Simulation summary

We ran LDA on Y-doped wurtzite Zn0.67Mg0.33O with Y on 4.17% of cation sites and charge-compensating vacancies on 2.08% of cation sites (zero external stress, random alloy modelled by one Zn29Mg16Y2O48 SQS, no domain walls) (remark: not checked against measurements) and found that its C11 is 198 GPa, its C12 is 123 GPa, its C13 is 106 GPa, its C33 is 171 GPa and its C44 is 42 GPa.

We ran PBEsol on Lu-doped polar orthorhombic Hf0.5Zr0.5O2 (Pca2₁) with Lu on 6.25% of cation sites and charge-compensating vacancies on 1.56% of O sites (ε_biax = 0%, (111) film, one Hf15Zr15Lu2O63 SQS, monodomain, axes: 1 long, 3 along P (P = 0 in fluorite)) (remark: not checked against measurements) and found that its C11 is 364 GPa, its C22 is 375 GPa, its C33 is 373 GPa, its C23 is 128 GPa, its C13 is 117 GPa and its C12 is 148 GPa.

When La-doped polar orthorhombic HfO2 (Pca2₁) with La on 6.25% of cation sites and charge-compensating vacancies on 1.56% of O sites (ε_biax = -2%, (001) film, one Hf30La2O63 SQS, monodomain, axes: 1 long, 3 along P (P = 0 in fluorite)) is calculated with PBEsol (remark: not checked against measurements), the C11 is 412 GPa, the C22 is 364 GPa, the C33 is 395 GPa, the C23 is 142 GPa, the C13 is 138 GPa and the C12 is 178 GPa.

When ZrO2 in the polar orthorhombic (Pca2₁) phase with anion-site N (3.12%) and compensating vacancies on 1.56% of the O sites (+2% biaxially strained single-domain (111) film, Zr32O61N2 cell, axes 1 and 3 along the long axis and the fluorite-referenced polarization, respectively) is calculated with PBEsol (remark: not checked against measurements), the C11 is 302 GPa, the C22 is 357 GPa, the C33 is 363 GPa, the C23 is 117 GPa, the C13 is 89 GPa and the C12 is 111 GPa.

We ran LDA on B-doped wurtzite Al0.75Sc0.25N with B on 8.33% of cation sites (film orientation (0001), -1% biaxial strain, single quasi-random Al32Sc12B4N48 supercell, mono-domain) (remark: not checked against measurements) and found that its C11 is 305 GPa, its C12 is 150 GPa, its C13 is 128 GPa, its C33 is 250 GPa and its C44 is 91 GPa.

We ran r²SCAN on Sc-doped polar orthorhombic Hf0.25Zr0.75O2 (Pca2₁) with Sc on 6.25% of cation sites and charge-compensating vacancies on 1.56% of O sites (unstressed, one Zr23Hf7Sc2O63 special quasi-random structure, single-domain, long axis labelled 1, positive 3 along the polarization relative to the fluorite parent phase) (remark: not checked against measurements) and found that its C11 is 351 GPa, its C22 is 384 GPa, its C33 is 386 GPa, its C23 is 127 GPa, its C13 is 105 GPa and its C12 is 137 GPa.

We ran r²SCAN on Li and Y co-doped wurtzite ZnO (16.7% and 16.7% of cation sites, respectively) (zero external stress, random alloy modelled by one Zn32Li8Y8O48 SQS, no domain walls) (remark: not checked against measurements) and found that its C11 is 150 GPa, its C12 is 101 GPa, its C13 is 85 GPa, its C33 is 152 GPa and its C44 is 38 GPa.

When polar orthorhombic (Pca21) ZrO2 with Sc on 3.12% of the cation sites and Cl on 1.56% of the anion sites (stress-free, one quasi-random Zr31ScO63Cl cell, single domain, axis 1 the long one and 3 along the polarization as counted from fluorite) is calculated with HSE06 (remark: not checked against measurements), the C11 is 334 GPa, the C22 is 388 GPa, the C33 is 377 GPa, the C23 is 122 GPa, the C13 is 87 GPa and the C12 is 125 GPa.

We ran LDA on polar orthorhombic (Pca21) ZrO2 with Ca on 3.12% of the cation sites, compensating vacancies on 1.56% of the O sites and uncompensated vacancies on 3.12% of the O sites (stress-free, one quasi-random Zr31CaO61 cell, single domain, axis 1 the long one and 3 along the polarization as counted from fluorite) (remark: not checked against measurements) and found that its C11 is 369 GPa, its C22 is 363 GPa, its C33 is 344 GPa, its C23 is 128 GPa, its C13 is 133 GPa and its C12 is 160 GPa.

When Lu-doped wurtzite GaN with Lu on 25% of cation sites (zero external stress, random alloy modelled by one Ga36Lu12N48 SQS, no domain walls) is calculated with r²SCAN (remark: not checked against measurements), the C11 is 278 GPa, the C12 is 131 GPa, the C13 is 115 GPa, the C33 is 259 GPa and the C44 is 77 GPa.

We ran LDA on wurtzite ZnO with Mg on 16.7% of the cation sites ((0001) film at 0% biaxial strain, one quasi-random Zn40Mg8O48 cell, single domain) (remark: not checked against measurements) and found that its C11 is 217 GPa, its C12 is 133 GPa, its C13 is 119 GPa, its C33 is 223 GPa and its C44 is 40 GPa.

When wurtzite ZnO with Ga on 4.17% of the cation sites and compensating vacancies on 2.08% of the cation sites (stress-free, one quasi-random Zn45Ga2O48 cell, single domain) is calculated with r2SCAN+rVV10 (remark: not checked against measurements), the C11 is 200 GPa, the C12 is 124 GPa, the C13 is 110 GPa, the C33 is 208 GPa and the C44 is 36 GPa.

We ran r²SCAN on Sr-doped polar orthorhombic Hf0.5Zr0.5O2 (Pca2₁) with Sr on 6.25% of cation sites and charge-compensating vacancies on 3.12% of O sites (ε_biax = 0%, (111) film, one Hf15Zr15Sr2O62 SQS, monodomain, axes: 1 long, 3 along P (P = 0 in fluorite)) (remark: not checked against measurements) and found that its C11 is 338 GPa, its C22 is 348 GPa, its C33 is 356 GPa, its C23 is 115 GPa, its C13 is 105 GPa and its C12 is 130 GPa.

We ran LDA on Ga-doped polar orthorhombic Hf0.5Zr0.5O2 (Pca2₁) with Ga on 6.25% of cation sites and charge-compensating vacancies on 1.56% of O sites (ε_biax = -3%, (001) film, one Hf15Zr15Ga2O63 SQS, monodomain, axes: 1 long, 3 along P (P = 0 in fluorite)) (remark: not checked against measurements) and found that its C11 is 456 GPa, its C22 is 419 GPa, its C33 is 452 GPa, its C23 is 174 GPa, its C13 is 152 GPa and its C12 is 228 GPa.

We ran r²SCAN on Be-doped wurtzite ZnO with Be on 8.33% of cation sites (film orientation (0001), -2% biaxial strain, single quasi-random Zn44Be4O48 supercell, mono-domain) (remark: not checked against measurements) and found that its C11 is 226 GPa, its C12 is 138 GPa, its C13 is 122 GPa, its C33 is 272 GPa and its C44 is 38 GPa.

We ran r²SCAN on polar orthorhombic ZrO2 with Ti substituting for 6.25% of the cations (ε_biax = 0%, (111) film, one Zr30Ti2O64 SQS, monodomain, axes: 1 long, 3 along P (P = 0 in fluorite)) (remark: not checked against measurements) and found that its C11 is 280 GPa, its C22 is 363 GPa, its C33 is 363 GPa, its C23 is 109 GPa, its C13 is 67 GPa and its C12 is 95 GPa.

When polar orthorhombic (Pca21) ZrO2 with Y on 6.25% of the cation sites and Ta on 6.25% of the cation sites ((001) film at 0% biaxial strain, one quasi-random Zr28Y2Ta2O64 cell, single domain, axis 1 the long one and 3 along the polarization as counted from fluorite) is calculated with LDA (remark: not checked against measurements), the C11 is 395 GPa, the C22 is 389 GPa, the C33 is 367 GPa, the C23 is 133 GPa, the C13 is 128 GPa and the C12 is 164 GPa.

We ran HSE06 on Hf0.5Zr0.5O2:(Ge,Ti) in the polar Pca2₁ phase, on 6.25% and 6.25% of cation sites respectively (unstressed, one Hf14Zr14Ge2Ti2O64 special quasi-random structure, single-domain, long axis labelled 1, positive 3 along the polarization relative to the fluorite parent phase) (remark: not checked against measurements; the polar phase is strongly distorted) and found that its C11 is 167 GPa, its C22 is 382 GPa, its C33 is 337 GPa, its C23 is 130 GPa, its C13 is 11 GPa and its C12 is 103 GPa.

We ran PBEsol on wurtzite AlN with La on 33.3% of the cation sites ((0001) film at -1% biaxial strain, one quasi-random Al32La16N48 cell, single domain) (remark: not checked against measurements) and found that its C11 is 196 GPa, its C12 is 114 GPa, its C13 is 101 GPa, its C33 is 233 GPa and its C44 is 38 GPa.

When polar orthorhombic HfO2 with Ti substituting for 6.25% of the cations (ε_biax = 0%, (111) film, one Hf30Ti2O64 SQS, monodomain, axes: 1 long, 3 along P (P = 0 in fluorite)) is calculated with r2SCAN+rVV10 (remark: not checked against measurements), the C11 is 379 GPa, the C22 is 409 GPa, the C33 is 400 GPa, the C23 is 127 GPa, the C13 is 103 GPa and the C12 is 141 GPa.

When wurtzite AlN with Mg on 16.7% of the cation sites and Zr on 16.7% of the cation sites ((0001) film at -3% biaxial strain, one quasi-random Al32Mg8Zr8N48 cell, single domain) is calculated with PBEsol (remark: not checked against measurements), the C11 is 308 GPa, the C12 is 155 GPa, the C13 is 120 GPa, the C33 is 284 GPa and the C44 is 70 GPa.

We ran r2SCAN+rVV10 on Dy-doped polar orthorhombic ZrO2 (Pca2₁) with Dy on 12.5% of cation sites and charge-compensating vacancies on 3.12% of O sites (unstressed, one Zr28Dy4O62 special quasi-random structure, single-domain, long axis labelled 1, positive 3 along the polarization relative to the fluorite parent phase) (remark: not checked against measurements; a more distorted form of the stress-free polar phase is lower) and found that its C11 is 339 GPa, its C22 is 363 GPa, its C33 is 374 GPa, its C23 is 133 GPa, its C13 is 120 GPa and its C12 is 145 GPa.

We ran r2SCAN+rVV10 on wurtzite Al0.83Sc0.17N with charge-compensating vacancies on 2.08% of cation sites and 2.08% of N sites (zero external stress, random alloy modelled by one Al39Sc8N47 SQS, no domain walls) and found that its C11 is 326 GPa, its C12 is 141 GPa, its C13 is 113 GPa, its C33 is 248 GPa and its C44 is 101 GPa.

We ran r2SCAN+rVV10 on Gd-doped wurtzite AlN with Gd on 4.17% of cation sites (zero external stress, random alloy modelled by one Al46Gd2N48 SQS, no domain walls) (remark: not checked against measurements) and found that its C11 is 380 GPa, its C12 is 139 GPa, its C13 is 111 GPa, its C33 is 358 GPa and its C44 is 113 GPa.

When polar orthorhombic (Pca21) Hf0.5Zr0.5O2 with La on 3.12% of the cation sites, Ga on 3.12% of the cation sites and compensating vacancies on 1.56% of the O sites (stress-free, one quasi-random Hf15Zr15LaGaO63 cell, single domain, axis 1 the long one and 3 along the polarization as counted from fluorite) is calculated with r²SCAN (remark: not checked against measurements), the C11 is 348 GPa, the C22 is 357 GPa, the C33 is 358 GPa, the C23 is 114 GPa, the C13 is 99 GPa and the C12 is 130 GPa.

We ran r²SCAN on Mg-doped polar orthorhombic ZrO2 (Pca2₁) with Mg on 3.12% of cation sites and charge-compensating vacancies on 1.56% of O sites (ε_biax = +3%, (001) film, one Zr31MgO63 SQS, monodomain, axes: 1 long, 3 along P (P = 0 in fluorite)) (remark: not checked against measurements) and found that its C11 is 100 GPa, its C22 is 313 GPa, its C33 is 321 GPa, its C23 is 91 GPa, its C13 is 24 GPa and its C12 is -1 GPa.

We ran PBEsol on Y-doped wurtzite ZnO with Y on 8.33% of cation sites and charge-compensating vacancies on 4.17% of cation sites (zero external stress, random alloy modelled by one Zn42Y4O48 SQS, no domain walls) (remark: not checked against measurements) and found that its C11 is 162 GPa, its C12 is 99 GPa, its C13 is 92 GPa, its C33 is 182 GPa and its C44 is 33 GPa.

When Hf0.5Zr0.5O2 in the polar orthorhombic Pca2_1 structure with La replacing 6.25% and Sc replacing 6.25% of the cations, charge-balanced by vacancies on 3.12% of the O sites (unstressed, one Hf14Zr14La2Sc2O62 special quasi-random structure, single-domain, long axis labelled 1, positive 3 along the polarization relative to the fluorite parent phase) is calculated with r²SCAN (remark: not checked against measurements; the polar phase is strongly distorted), the C11 is 301 GPa, the C22 is 384 GPa, the C33 is 384 GPa, the C23 is 131 GPa, the C13 is 106 GPa and the C12 is 124 GPa.

When ZrO2:(Y,Nb) in the polar Pca2₁ phase, on 6.25% and 6.25% of cation sites respectively (ε_biax = +2%, (001) film, one Zr28Y2Nb2O64 SQS, monodomain, axes: 1 long, 3 along P (P = 0 in fluorite)) is calculated with LDA (remark: not checked against measurements), the C11 is 292 GPa, the C22 is 360 GPa, the C33 is 329 GPa, the C23 is 111 GPa, the C13 is 89 GPa and the C12 is 98 GPa.

We ran HSE06 on Ba-doped polar orthorhombic ZrO2 (Pca2₁) with Ba on 9.38% of cation sites and charge-compensating vacancies on 4.69% of O sites (unstressed, one Zr29Ba3O61 special quasi-random structure, single-domain, long axis labelled 1, positive 3 along the polarization relative to the fluorite parent phase) (remark: not checked against measurements; the polar phase is strongly distorted) and found that its C11 is 255 GPa, its C22 is 312 GPa, its C33 is 326 GPa, its C23 is 108 GPa, its C13 is 84 GPa and its C12 is 98 GPa.

We ran PBEsol on cation–anion codoped Pca2₁ HfO2 (Ta on 3.12% of cation sites, N on 1.56% of anion sites) (unstressed, one Hf31TaO63N special quasi-random structure, single-domain, long axis labelled 1, positive 3 along the polarization relative to the fluorite parent phase) (remark: not checked against measurements) and found that its C11 is 393 GPa, its C22 is 401 GPa, its C33 is 394 GPa, its C23 is 133 GPa, its C13 is 119 GPa and its C12 is 152 GPa.

When Sr and Ti co-doped wurtzite GaN (8.33% and 8.33% of cation sites, respectively) (zero external stress, random alloy modelled by one Ga40Sr4Ti4N48 SQS, no domain walls) is calculated with r²SCAN (remark: not checked against measurements), the C11 is 289 GPa, the C12 is 127 GPa, the C13 is 102 GPa, the C33 is 305 GPa and the C44 is 78 GPa.